According to DFT-PBEsol, a Cu substitutional on Zn (Cu_Zn) in CdZn2S2Te (Imm2, #44) (25% Cu-doped) (remark: doubtful) has a net spin magnetization integrated over the cell of 0.091 μB and a highest spin magnetic moment among all atomic sites of 0.019 μB.
According to r2SCAN+D3(BJ), a neutral P vacancy (site 6 of 7) in Ga4B3P7 (Cm) (42-atom cell) has a net spin magnetization integrated over the cell of 1 μB and a highest spin magnetic moment among all atomic sites of 0.328 μB.
At the DFT-HSE06 level, a Cr substitutional on Mn (Cr_Mn) in MnPtNi2N (P4/mmm, #123) (site fraction 1/8) (remark: doubtful) shows a net spin magnetization integrated over the cell of 12.52 μB.
At the DFT-r2SCAN level, Ga substituting for Al (site 1 of 2) in MnAl3 (I4/mmm) (1 in 27) shows a net spin magnetization integrated over the cell of 17.57 μB and a highest spin magnetic moment among all atomic sites of 2.332 μB.